compound, symmetry, case, functional, remark, result
CBTS, "P3₁21, #152", at T = 300 K, r2SCAN, -, lattice thermal conductivity κL of an individual 100 nm crystallite along the a axis 1.2 W/m·K; lattice thermal conductivity along the b axis within a single 100 nm grain 1.2 W/m·K; lattice thermal conductivity along the c axis within a single 100 nm grain 1.1 W/m·K
CoNiSi₄, "P4/mmm, #123", -, r2SCAN, -, enthalpy of formation -0.42 eV atom⁻¹
ZnAl10O16, R3m, holes, r2SCAN + spin-orbit coupling, "The holes are so heavy that they may hop rather than move in bands, which the calculation assumes", thermopower S with 1e+18 carriers/cm³ at 900 K 855 uV/K; thermopower S with 1e+19 carriers/cm³ at 900 K 656 uV/K; thermopower S with 1e+20 carriers/cm³ at 900 K 458 uV/K; thermopower S with 1e+21 carriers/cm³ at 900 K 262 uV/K
AgF₆Ti, "C2/m, #12", -, r2SCAN+rVV10, has imaginary modes; without LO-TO splitting, highest Γ-point phonon frequency 641 cm^-1
6H hexagonal perovskite Ba₃Cr₂MoO₉, -, -, r2SCAN+U, -, average volume per atom 13.1 A^3/atom
Ca₆S₈Zr, "Fm3̄m, #225", -, r2SCAN, -, mean onsite force constant of the calcium atoms 90 N/m; mean onsite force constant of the zirconium atoms 166 N/m; mean onsite force constant of the sulfur atoms 102 N/m
Al₂Ti, "I4₁/amd, #141", -, r2SCAN, -, "ħω_p,a 3.7 eV; ħω_p,c 2.7 eV"
AlGaTe₄Zn, "I4̄, #82", -, HSE06 + spin-orbit coupling, -, intrinsic electrical conductivity in the a direction divided by the relaxation time at 900 K 0.00015 ×10¹⁸ per Ω m s; undoped conductivity σ along lattice vector c divided by scattering time τ at 900 K 0.00013 ×10¹⁸ per Ω m s